Simulation summary

We ran rev-vdW-DF2 on Rh(acac)(cod) adsorbed on Rh(211) precovered with 7.9 NH per nm² (1.78 nm² cell, acac: acetylacetonate, cod: 1,5-cyclooctadiene) (remark: this method missed its lab check on clean surfaces; it binds differently on the clean surface) and found that its change in adsorption energy from the clean surface (positive if weaker) is 2.17 eV. We ran optB88-vdW//rev-vdW-DF2 on Ru(CH3)Cp(CO)2 adsorbed on Ru(0001) precovered with 10.1 O per nm² (1.59 nm² cell) (remark: the same calculation in rev-vdW-DF2 missed its lab check on clean surfaces; it may split as it lands) and found that its change in adsorption energy from the clean surface (positive if weaker) is 1.44 eV.